Calculated properties

- B2 AlRu (space group Pm-3m), (110) surface, 4.2 Å film: BLYP work function Φ 4.36 eV